Simulation summary

β-strontium imide, H vacancy | r2SCAN with HSE06 band edges | (3+/2+) level relative to the valence band maximum: 1.01 eV | (3+/2+) level's depth below the conduction band minimum: 2.16 eV | (2+/0) level relative to the valence band maximum: 1.11 eV | (2+/0) level's depth below the conduction band minimum: 2.06 eV | acceptor ionization energy (0/-): 1.17 eV | (0/-) level's depth below the conduction band minimum: 2.00 eV
monoclinic hafnium dioxide, N-for-O substitution, Wyck. 4e, frac. coords [0.43, 0.17, 0.66] | r2SCAN with HSE06 band edges | (3+/2+) level relative to the valence band maximum: 1.10 eV
Heusler LiAg2In, electrons | HSE06 + SOC | S at carrier concentration 1e+18 cm⁻³ and T = 300 K: 0 uV/K | S at carrier concentration 1e+19 cm⁻³ and T = 300 K: 0 uV/K | S at carrier concentration 1e+20 cm⁻³ and T = 300 K: 0 uV/K | S at carrier concentration 1e+21 cm⁻³ and T = 300 K: 0 uV/K
Bi3Al5O12 (space group Ia-3d), Sn-for-Bi substitution | r2SCAN with HSE06 band edges | luminescence band width at 300 K for capture of a hole by the defect with charge -1: 0.65 eV
Hf2Ni2Ir4B (space group I4/mmm) | DFT-r2SCAN | main component V_zz of the EFG tensor at Hf: -9.69 ×10²¹ V/m² | absolute value of eQV_zz/h at the hafnium nucleus: 790 MHz | highest pure quadrupole resonance frequency of hafnium: 169 MHz
YSnF7 (space group P21/c), Sn-on-Y antisite defect, in the growth environment that most promotes this defect | r2SCAN with HSE06 band edges | E_form (E_F at midgap): -0.54 eV
SrAuGa (space group P63/mmc) | DFT-r2SCAN | absolute value of eQV_zz/h at the gold nucleus: 424 MHz | highest pure quadrupole resonance frequency of gold: 212 MHz
Cs5OsO6 (space group C2/m) | DFT-r2SCAN | main component V_zz of the EFG tensor at Os: 29.4 ×10²¹ V/m² | EFG asymmetry parameter η at the Os site: 0.51 | absolute value of eQV_zz/h at the osmium nucleus: 611 MHz | highest pure quadrupole resonance frequency of osmium: 318 MHz
Ga2TeSe4 (space group I4/m), holes | HSE06 + SOC | S at carrier concentration 1e+18 cm⁻³ and T = 900 K: 766 uV/K | S at carrier concentration 1e+19 cm⁻³ and T = 900 K: 568 uV/K | S at carrier concentration 1e+20 cm⁻³ and T = 900 K: 371 uV/K | S at carrier concentration 1e+21 cm⁻³ and T = 900 K: 187 uV/K
Fe2PtCu (space group Cmmm) | DFT-r2SCAN | main component V_zz of the EFG tensor at Pt: -8.39 ×10²¹ V/m² | EFG asymmetry parameter η at the Pt site: 0.80
Sr2NiAuIn4 (space group Amm2) | DFT-r2SCAN | absolute value of eQV_zz/h at the gold nucleus: 120 MHz | highest pure quadrupole resonance frequency of gold: 63.8 MHz
Ru2FeGa (space group Fm-3m) | r2SCAN + SOC | Fe orbital magnetic moment (spin quantization axis along [1 1 −1]): 0.061 μB | Ru orbital magnetic moment (spin quantization axis along [1 −1 0]): 0.004 μB